Computed values

[PET-MAD-S 1.6 (machine-learned potential)] TaMoCN in R3m, B_C, 1 out of 7: substitution energy E_sub = -0.55 eV
[PET-MAD-S 1.6 (machine-learned potential)] In5GaAs2PSb3 in Pm: E_form = -0.27 eV/atom
[BLYP+D3(BJ)] disilicon dinitride oxide (Si2N2O) in Cmc21, neutral Cu_i, 30-atom supercell, referenced to the pure elements (remark: doubtful: it includes the strain energy of another functional's geometry): E_f = 4.08 eV
[DFT-r2SCAN] Sn9Si3O16 in C222, neutral H interstitial, 28-atom cell, from the pure elements: E_f = 1.43 eV
[DFT-PBE] La4As3N in Pm-3m: volumetric mass density = 6.033 g/cm³, mean distance to the closest neighbouring atom = 3.012 Å, lattice parameter a = 6.024 Å, mean interatomic distance between nitrogen and its 6 nearest neighbouring atoms = 3.012 Å, mean interatomic distance between arsenic and its 6 nearest neighbouring atoms = 3.012 Å
[GLLB-SC] GeTiO3 in R-3: electron band mass = 1.76 mₑ
[optB88-vdW] TiSn2SiO8 in C2/m: orientationally averaged effective hole mass (harmonic average) = 1.756 mₑ
[DFT-PBEsol] Sn2SSe in Pmn21 (remark: doubtful: it includes the strain energy of another functional's geometry): E_form = -0.46 eV/atom
[HSE06@PBE] B4PN3 in P-43m: calculated band-gap energy = 2.80 eV
[DFT-r2SCAN] CsOs2O6 in C2: lattice parameter a = 10.15 Å, cell length b = 10.15 Å, unit-cell edge length c = 10.14 Å
[DFT (LDA)] SnPtS4 in P2/m: atomic volume = 19.4 Å³/atom
[rigid-ion Morse (force field)] SnSi2O6 in C2: atomic volume = 14.8 Å³/atom
[DFT-PBE] Sb2S3, sheet: ionization energy = 5.90 eV
[PBE+D3(BJ)] In2PSb in P-4m2, neutral In_Sb, 32-atom supercell, referenced to the pure elements (remark: doubtful: it includes the strain energy of another functional's geometry): E_f = 1.40 eV
[DFT-PBEsol] CuRh3 in Pm-3m (remark: doubtful): density of states within about 0.4 eV of the Fermi energy = 1.489 states/eV per atom
[SCAN] β-zirconium nitride chloride, neutral V_N, calculated in a cell of 24 atoms (remark: doubtful): net spin magnetization integrated over the cell = 0.115 μB, largest atomic spin magnetic moment = 0.016 μB
[DFT-r2SCAN] ThOs2Si2 in I4/mmm, Ru_Os, 1 out of 10: lattice parameter a = 4.224 Å, unit-cell edge length c = 9.754 Å, ⟨dNN⟩ (dopant site, 4-fold coordination) = 2.398 Å, relative change in volume per atom = -0.081 %
[PET-OMat-S (machine-learned potential)] theta-Al2Cu in I4/mcm, Li substituting for Cu, 1 in 8: substitution energy E_sub = 0.44 eV
[DFT-PBE] (10-10)-oriented hexagonal zinc sulfide surface, 6.6 Å thick film: ionization energy = 5.95 eV [observed: ZnS (phase not stated): ionisation energy = 7.5 eV (photothreshold)]
[DFT (LDA)] PdCo6AgIn4 in Pmm2 (remark: doubtful: it includes the strain energy of another functional's geometry): E_form = 0.30 eV/atom
[DFT-PBE] NbP in I41md, (110) surface, 3.5 Å film: mean distance to the closest neighbouring atom = 2.462 Å, film thickness t from the outermost nuclear positions = 2.794 Å, minimum atomic pair distance r_min = 2.440 Å
[DFT-r2SCAN] GeGa2Te4 in R3m, two-dimensional crystal, 2-layer: density of states within about 0.2 eV of the Fermi energy = 0.220 states/eV per atom
[DFT-PBEsol] (110)-oriented ZrHfN2 surface in P4/mmm, 9.1 Å thick film: mean distance to the closest neighbouring atom = 2.199 Å, film thickness t from the outermost nuclear positions = 6.939 Å, minimum atomic pair distance r_min = 2.120 Å
[LDA+U] Ni2HfTiO6 in R3: largest atomic spin magnetic moment = 1.719 μB